Computed values

InGaZnO4 (P2/m, monoclinic), Zn_{Ga}-H_{i} pair, no cation disorder, lowest-energy defect geometry at each charge
functional: DD-r2SCAN
remark: not checked against measurements
algebraically smallest eigenvalue of Pij, the elastic dipole tensor, in the 0 charge state (positive if the crystal expands): 5.7 eV
second-largest principal component of the elastic dipole tensor for charge state 0 (positive if the defect expands the lattice): 6.3 eV
largest eigenvalue of the defect force-dipole tensor at charge 0 (positive when the defect expands the lattice): 9.4 eV

Si, H_{i} center, most stable configuration of each charge state
functional: r2SCAN
algebraically smallest eigenvalue of Pij, the elastic dipole tensor, in the +1 charge state with EF at the valence-band edge (positive if the crystal expands): 4.1 eV
P2 (principal elastic dipole components ordered P1 ≤ P2 ≤ P3, positive = expansive), q = +1, EF = E_VBM: 4.1 eV
highest principal component of the elastic dipole tensor, P_max (charge state +1, Fermi level at the valence band maximum, positive for expansion of the host): 8.6 eV

low quartz (SiO2), S_{i} center, at the energy minimum of the migration path
functional: PBEsol
remark: a rival form or path lies close; not checked against measurements
algebraically smallest eigenvalue of Pij, the elastic dipole tensor, in the 0 charge state (positive if the crystal expands): 1.7 eV
second-largest principal component of the elastic dipole tensor for charge state 0 (positive if the defect expands the lattice): 3.8 eV
largest eigenvalue of the defect force-dipole tensor at charge 0 (positive when the defect expands the lattice): 17.4 eV

baddeleyite (ZrO2), F_{O}-N_{O} pair, most stable configuration of each charge state
functional: DD-r2SCAN
remark: the pair may not be bound; the supercell may bias an open shell's anisotropy; not checked against measurements
algebraically smallest eigenvalue of Pij, the elastic dipole tensor, in the +3 charge state with EF at the valence-band edge (positive if the crystal expands): -1.9 eV
P2 (principal elastic dipole components ordered P1 ≤ P2 ≤ P3, positive = expansive), q = +3, EF = E_VBM: 8.0 eV
highest principal component of the elastic dipole tensor, P_max (charge state +3, Fermi level at the valence band maximum, positive for expansion of the host): 11.0 eV

beta-Ga2O3, Be_{Ga} center, most stable configuration of each charge state
functional: HSE06
remark: not checked against measurements
algebraically smallest eigenvalue of Pij, the elastic dipole tensor, in the -1 charge state with EF at the valence-band edge (positive if the crystal expands): -9.4 eV
P2 (principal elastic dipole components ordered P1 ≤ P2 ≤ P3, positive = expansive), q = -1, EF = E_VBM: -8.7 eV
highest principal component of the elastic dipole tensor, P_max (charge state -1, Fermi level at the valence band maximum, positive for expansion of the host): -6.6 eV

AlN, P_{N}-Va_{N} pair, at the energy minimum of the migration path
functional: r2SCAN
remark: a rival form or path lies close; not checked against measurements
algebraically smallest eigenvalue of Pij, the elastic dipole tensor, in the +1 charge state with EF at the valence-band edge (positive if the crystal expands): 15.7 eV
P2 (principal elastic dipole components ordered P1 ≤ P2 ≤ P3, positive = expansive), q = +1, EF = E_VBM: 16.2 eV
highest principal component of the elastic dipole tensor, P_max (charge state +1, Fermi level at the valence band maximum, positive for expansion of the host): 22.4 eV

α-MoSi2 (I4/mmm, tetragonal), Mg_{Mo} center
functional: r2SCAN
remark: not checked against measurements
algebraically smallest eigenvalue of Pij, the elastic dipole tensor (positive if the crystal expands): 7.0 eV
median of the three elastic dipole tensor eigenvalues (positive when the crystal tends to expand): 8.2 eV
largest eigenvalue of the defect force-dipole tensor (positive when the defect expands the lattice): 8.2 eV

alpha-Al2O3 (R-3c, rhombohedral), Nb_{Al} center, most stable configuration of each charge state
functional: r2SCAN
remark: the supercell may bias an open shell's anisotropy; not checked against measurements
algebraically smallest eigenvalue of Pij, the elastic dipole tensor, in the +1 charge state with EF at the valence-band edge (positive if the crystal expands): 11.7 eV
P2 (principal elastic dipole components ordered P1 ≤ P2 ≤ P3, positive = expansive), q = +1, EF = E_VBM: 14.3 eV
highest principal component of the elastic dipole tensor, P_max (charge state +1, Fermi level at the valence band maximum, positive for expansion of the host): 19.1 eV

TiN, Ag_{Ti}-Va_{Ti} pair, at the energy minimum of the migration path
functional: PBEsol
remark: a rival form or path lies close; not checked against measurements
algebraically smallest eigenvalue of Pij, the elastic dipole tensor (positive if the crystal expands): 3.8 eV
median of the three elastic dipole tensor eigenvalues (positive when the crystal tends to expand): 6.1 eV
largest eigenvalue of the defect force-dipole tensor (positive when the defect expands the lattice): 9.7 eV

4H-SiC (P63mc), Cl on C's site next to interstitial F, in its lowest form at each charge
functional: r2SCAN
remark: not checked against measurements
algebraically smallest eigenvalue of Pij, the elastic dipole tensor, in the +2 charge state with EF at the valence-band edge (positive if the crystal expands): 19.3 eV
P2 (principal elastic dipole components ordered P1 ≤ P2 ≤ P3, positive = expansive), q = +2, EF = E_VBM: 25.5 eV
highest principal component of the elastic dipole tensor, P_max (charge state +2, Fermi level at the valence band maximum, positive for expansion of the host): 31.9 eV

ordered Hf0.5Zr0.5O2 (Pc, monoclinic), La_{Hf} center, alloy with ordered site occupancies, energetically preferred defect structure taken separately for each charge
functional: HSE06
remark: not checked against measurements
algebraically smallest eigenvalue of Pij, the elastic dipole tensor, in the -1 charge state with EF at the valence-band edge (positive if the crystal expands): 15.1 eV
P2 (principal elastic dipole components ordered P1 ≤ P2 ≤ P3, positive = expansive), q = -1, EF = E_VBM: 19.1 eV
highest principal component of the elastic dipole tensor, P_max (charge state -1, Fermi level at the valence band maximum, positive for expansion of the host): 25.2 eV

Rh, pair made of a vanadium substitutional and a lattice vacancy, at the energy minimum of the migration path
functional: RPBE
remark: a rival form or path lies close; the same calculation in PBEsol missed its lab check
algebraically smallest eigenvalue of Pij, the elastic dipole tensor (positive if the crystal expands): -8.9 eV
median of the three elastic dipole tensor eigenvalues (positive when the crystal tends to expand): -8.9 eV
largest eigenvalue of the defect force-dipole tensor (positive when the defect expands the lattice): -8.3 eV